Calculated properties

PET-OMAD-S+D3(BJ) (machine-learned potential) run on O1-NiO2 (P-3m1), -0.8% uniaxial strain along [1-100] finished: strain-induced change in total energy = 0.581 meV atom⁻¹, uniaxial stress (+ tensile, − compressive) = -2.401 GPa